Computed values

formula, system, method, remark, "core-level F 1s binding-energy shift (relative to F bonded to C in gaseous Hhfac, F-C 1.35 Å) [eV]"
"HfO2(-111) (monoclinic, clean surface)", "F atom (in C5HF6O2; bonded to C; F-C 1.34 Å; one of 3 alike) of reacted hexafluoroacetylacetone (enol) (split into C5HF6O2 (on Hf) and H (on O)), coverage 0.76 per nm²", PBEsol ΔSCF on r2SCAN+rVV10 geometries, not checked against measurements; other products may be lower, -0.95